PBEsol gives ScIn3O6 in R3 (-3% uniaxial strain along [0001]) a total energy per atom referenced to zero strain of 5.751 meV per atom and a σ_uniaxial (tensile > 0) of -4.638 GPa.